Calculated properties

clean Mo(110) surface, band of the antisymmetric C-H stretch of CH3 bonded to Al and Mo (one mode per cell) at the reacting site after the step AlHMe2 → AlMe2* + H*, cell area 1.1 nm²; DFT (PBEsol) (remark: such values missed their lab check in r2SCAN+rVV10; the product may have lower forms); wave number (harmonic) 3031 cm^-1
the reaction Rh(acac)(CO)2* → Rh(acac)(CO)* + CO* on Rh(211) precovered with 11.2 H per nm², 1.78 nm² cell, acac: acetylacetonate; RPBE//rev-vdW-DF2; E_TS − E_IS, with the adsorbed reactant as initial state 0.12 eV; saddle-point energy with respect to the gaseous reactant -0.23 eV; TS energy shift, covered minus clean surface, gas-referenced 1.38 eV
fluorinated m-ZrO2(-111) with 18.0 F/nm², reaction Zr(N2H4)2* + 4 F* → Zr vacancy + ZrF4(N2H4)2(g) at a top Zr atom (originally bonded to 6 F; already out on the surface, 6.4 Å from its lattice site), for a reconstructed variant of the surface, lateral cell area 1.33 nm²; rev-vdW-DF2//r2SCAN+rVV10 (remark: not checked against measurements; includes a rearrangement of the surface; the surface has many rebuilt forms, and lower ones may exist; the surface is metastable, as it has a lower form); ΔE_des of the etch product 2.99 eV
bare α-Al2O3(0001), Al atom (bonded to C and 2 Cl, and to 3 O of the surface) of intact adsorbed AlMeCl2, coverage 0.73 per nm²; PBEsol ΔSCF on r2SCAN+rVV10 geometries (remark: its lab check passed, but had no case like this); binding energy offset of the aluminum 2p3/2 photoemission peak from the substrate's own peak 1.57 eV
bare Co(0001) surface, ordered monolayer of the amine C10H6F17N (R-NH2 → RNH2*, R = 1H,1H,2H,2H-perfluorodecyl), 2.72 molecules/nm², 1 per cell; BEEF-vdW on rev-vdW-DF2 geometries (remark: this kind of calculation missed its lab check; such changes were mostly too negative); overlayer-induced change in work function ΔW -1.01 eV
amorphous In-Ga-Zn-O (In:Ga:Zn = 2:1:3), H atom (neighbours Zn at 1.67 Å (which has 4 O), Zn at 1.78 Å (4 O), Zn at 2.18 Å (4 O); nearest O at 2.40 and 2.44 Å) at an O vacancy with one H 2.6 Å away (charge -1; as H on metal; the missing O was bonded to 3 In and 1 Zn; the metals nearest to the vacant site are In at 1.8 Å, Zn at 2.3 Å, In at 2.3 Å, In at 2.6 Å and Zn at 2.8 Å); r2SCAN meta-GGA (remark: such values missed their lab check, which had only other elements; a learned potential made the glass; it may ionize in a larger cell; metals trap two of the electrons, and in HSE06 such forms are almost never as stable as charge +1); C_Q(²H) 0.045 MHz; quadrupolar asymmetry parameter η_Q 0.81
zinc-blende GaAs [F-43m], interstitial Au, charge +1; r2SCAN + T-matrix (remark: not checked against measurements; the defect's scattering is probably a little low; a charged defect's resonance can depend on the cell's size); lowest resonance frequency in phonon scattering from the phase shifts, including broad resonances 1.1 THz
reaction Ti(N(CH3)2)2Cl2* → Ti(N(CH3)2)Cl2* + N(CH3)2* on Al-terminated Al3Ti(110) precovered with 2.9 CH3CH(CH2)CH3 per nm², surface cell area 1.4 nm²; harmonic transition-state theory on optB88-vdW//rev-vdW-DF2 (remark: the same calculation in rev-vdW-DF2 missed its lab check on clean surfaces' barriers; the layer rearranges into a higher form than its reference, and a lower one may exist; the search may have missed a lower arrangement of the layer; may be too fast, as any rise to the separated fragments isn't counted); log10(k_1/s⁻¹), forward step, T = 200 °C 6.1; log10(k_1/s⁻¹), forward step, T = 300 °C 7.5; log10(k_1/s⁻¹), forward step, T = 400 °C 8.4; decadic logarithm of the reactive sticking coefficient at 300 °C in the absence of blocking by the layer -5.2